First-principles data

diamond cubic Si (space group Fd-3m), interstitial Cr, charge +1, spin 5/2, about Td symmetry, nucleus: Si with 4 Si at 2.36 Å, 6.09 Å from the atom with the most spin, mean of 24 alike
functional: hybrid DFT (HSE06)
Voronoi spin population of the atom: 0.004 electrons
p-orbital spin population in the atom's PAW sphere: 0.001 electrons